Calculated properties

Crystal	Symmetry	Case	Functional	(+/0) CTL above the VBM [eV]	(+/0) CTL below the CBM [eV]	(0/-) CTL above the VBM [eV]	(0/-) CTL below the CBM [eV]
Ba3As14	P21/c	Te on As's site, site 4e at 0.39 0.56 0.82	r2SCAN+rVV10 with HSE06 band edges	1.12	0.64	1.30	0.46